Simulation summary

BaPdIn (P-62m), (10-10) surface, 13.4 Å film by r2SCAN+D3(BJ) -> work function φ 1.97 eV